Simulation summary

formula & space group & system & method & remark & result & measured \\
\hline
In$_2$Ga$_2$SSe$_3$ & P3m1, #156 & phosphorus replacing sulfur, 1 in every 4 substituted & DFT (LDA) & doubtful: it includes the strain energy of another functional's geometry & substitution energy 1.40 eV & - \\
PtPdSi & F-43m, #216 & neutral silicon-on-platinum antisite, calculated in a cell of 24 atoms & DFT-r2SCAN & - & mean outward relaxation of the nearest neighbours around the defect 0.033 Å; largest displacement of a host atom 0.037 Å & - \\
GaAlAsSb & Cm, #8 & - & PET-OMat-S (machine-learned potential) & - & volume per atom 26.8 Å3/atom & - \\
AlSe (aluminium monoselenide) & C2/m, #12 & sheet, 4-layer slab & DFT (LDA) & - & VBM depth below vacuum 5.06 eV & - \\
Ge$_3$Hf$_3$N$_8$ & C2, #5 & - & DFT (LDA) & - & volume per atom 12.1 Å3/atom & - \\
bcc elemental iron & Im-3m, #229 & (110)-oriented surface, 16.0 Å thin film & DFT-PBE & - & calculated energy band gap 0.00 eV & bulk Fe (Im-3m): band gap 0 eV (a metal, no gap) \\
TiSi (titanium monosilicide) & Cmmm, #65 & - & DFT-PBEsol & doubtful: it includes the strain energy of another functional's geometry & ΔH$_f$ -0.63 eV per atom & TiSi (Pnma): formation enthalpy -164.6 kJ/mol (298 K) \\
NiW & P4/mmm & (110) surface, 11.2 Å film & DFT-PBE & doubtful & mean density of states in a window of roughly ±0.2 eV centred on E$_F$ 0.913 states/eV per atom & - \\